Simulation summary

Q: What does GGA-PBEsol give for rhombohedral InBiTe₂ in R3m (remark: without LO-TO splitting)?
A: The highest-frequency Γ mode without LO–TO splitting is 118 1/cm.

Q: What does vdW-DF-cx+U+SOC give for orthorhombic PrIrPt in Imma (ε_[100] = -1%, uniaxial)?
A: The magnetization M is 0.67 μ_B/atom.

Task: estimate the WC result for Ti2V2Au in I4/mmm.
Answer: electronic density of states near the Fermi level (within about 0.2 eV) 1.058 states/eV per atom

Q: What does N12-SX give for rhombohedral InAlPAs in R3m?
A: The computed lowest direct bandgap is 2.257 eV.

Task: estimate the GGA-PBEsol result for Mg3Zn4S7 in R3m.
Answer: cell volume per atom 20.6 Å^3/atom

Task: estimate the rVV10 result for monoclinic HfZrPtSe₃STe₂ in Cm.
Answer: B_0 34 GPa

Task: estimate the HSE06 result for rhombohedral InAl₄N₂P₃ in R3m (under biaxial strain of +3% in the (10-10) plane).
Answer: cell volume per atom 17.9 Å^3/atom

Q: What does AM05 give for orthorhombic SrCd₂O₃ in Immm (remark: doubtful: it includes the strain energy of another functional's geometry)?
A: The heat of formation is -1.48 eV per atom.